First-principles data

- ordered PtS0.5Se1.5 (P3m1, trigonal), Fe-for-Pt substitution (Fe_Pt) (next to 3 S and 3 Se), 1-in-8 replacement: r2SCAN+rVV10 lattice constant a 3.680 Å, lattice constant c 10.18 Å, mean distance from the doped site to its 6 nearest neighbours 2.384 Å, change in volume per atom -3.569 %
- AuO (I41/a, tetragonal), F-for-O substitution (F_O), 1-in-16 replacement: r2SCAN meta-GGA lattice constant a 6.833 Å, lattice constant c 9.999 Å, mean distance from the doped site to its 3 nearest neighbours 2.231 Å, change in volume per atom 2.163 %
- NbW3Mo8 (Cmmm): r2SCAN meta-GGA lattice constant a 4.480 Å, lattice constant b 9.482 Å, lattice constant c 8.972 Å
- RuAl2 (I4/mmm, tetragonal), Cd-for-Ru substitution (Cd_Ru), 1-in-16 replacement: r2SCAN meta-GGA lattice constant a 3.145 Å, lattice constant c 8.443 Å, mean distance from the doped site to its 14 nearest neighbours 2.858 Å, change in volume per atom 1.444 %
- Au6CuAl2 (Fmmm, orthorhombic), Ge-for-Al substitution (Ge_Al), 1-in-6 replacement: r2SCAN meta-GGA lattice constant a 4.168 Å, lattice constant b 11.23 Å, lattice constant c 12.53 Å, mean distance from the doped site to its 12 nearest neighbours 2.821 Å, change in volume per atom 0.806 %
- GeBi2Te4 (R-3m, rhombohedral), Be-for-Bi substitution (Be_Bi), 1-in-8 replacement: rVV10 lattice constant a 4.376 Å, lattice constant c 42.14 Å, mean distance from the doped site to its 6 nearest neighbours 3.288 Å, change in volume per atom -1.992 %
- Mn7Fe (Fm-3m, cubic): DFT (PBEsol) lattice constant a 6.917 Å
- NaCoNi2O6 (C2/m, monoclinic), F-for-O substitution (F_O) (site 1 of 2), 1-in-30 replacement: HSE06 hybrid DFT lattice constant a 4.801 Å, lattice constant b 8.322 Å, lattice constant c 5.897 Å, mean distance from the doped site to its 3 nearest neighbours 2.021 Å, change in volume per atom 0.610 %
- PtTe (R-3m), Cr substituting for Pt, 1 in 14: r2SCAN+rVV10 lattice constant a 3.974 Å, lattice constant c 20.16 Å, mean distance from the doped site to its 6 nearest neighbours 2.667 Å, change in volume per atom 0.197 %
- CaB12Sn (Fm-3m, cubic), Al-for-B substitution (Al_B), 1-in-48 replacement: r2SCAN meta-GGA lattice constant a 8.411 Å, mean distance from the doped site to its 5 nearest neighbours 2.060 Å, change in volume per atom 2.830 %
- TaCuZn2 (P4mm, tetragonal): r2SCAN meta-GGA lattice constant a 2.821 Å, lattice constant c 7.133 Å
- Ni2Mo3O8 (P63mc), Zn substituting for Ni (6-fold site), 1 in 4: r2SCAN meta-GGA (remark: doubtful: the cells may differ in a second way, such as a distortion that only some of them made, so their differences needn't come from the stated change) lattice constant a 5.746 Å, lattice constant c 10.21 Å, mean distance from the doped site to its 6 nearest neighbours 2.124 Å, change in volume per atom 3.702 %